Calculations on the reaction Ir(EtCp)(CO)2* → Ir(CO)2* + (EtCp)* on Ir(111) precovered with 5.6 CO per nm² (1.61 nm² cell) with optB88-vdW//rev-vdW-DF2 (remark: the same calculation in rev-vdW-DF2 missed its lab check on clean surfaces' barriers; it binds differently on the clean surface) yield an energy of the transition state less that on the clean surface, both relative to the gas of 0.74 eV. Calculations on the reaction Ru(CH2CHCHCH2)(PhEt)* + O* → Ru(CH2CHCHCH)(PhEt)* + OH* on Ru(0001) precovered with 5.0 O per nm² (1.59 nm² cell, PhEt: ethylbenzene) with RPBE//rev-vdW-DF2 (remark: the clean surface's cell may differ in width) yield an energy of the transition state less that on the clean surface, both relative to the gas of 1.02 eV. With rev-vdW-DF2, we obtain for the reaction CH3OH* + F* → CH3O* + HF* on Rh(111) precovered with 9.9 F per nm² (1.01 nm² cell) (remark: this method missed its lab check on clean surfaces' barriers; it binds differently on the clean surface) an energy of the transition state less that on the clean surface, both relative to the gas of 0.44 eV. Calculations on the reaction Mo(PF3)6* → Mo(PF3)5* + PF3* on Mo(110) precovered with 4.6 N per nm² (1.75 nm² cell) with optB88-vdW//rev-vdW-DF2 (remark: the same calculation in rev-vdW-DF2 missed its lab check on clean surfaces' barriers; the layer rearranges into a higher form than its reference, and a lower one may exist; the search may have missed a lower arrangement of the layer; only an estimate, as no saddle converged; the clean surface's cell may differ in width; the clean surface's value is doubtful) yield an energy of the transition state less that on the clean surface, both relative to the gas of 0.90 eV. With r2SCAN+rVV10//rev-vdW-DF2, we obtain for the elementary step AlH(CH3)2* → Al(CH3)2* + H* on the Al/Ni-terminated NiAl(110) surface precovered by 1.2 iPr-dad nm⁻² (1.64 nm² cell, iPr-dad: 1,4-diisopropyl-1,4-diazabutadiene) (remark: the same calculation in rev-vdW-DF2 missed its lab check on clean surfaces' barriers; the clean surface's cell may differ in width) an energy of the transition state less that on the clean surface, both relative to the gas of -0.09 eV.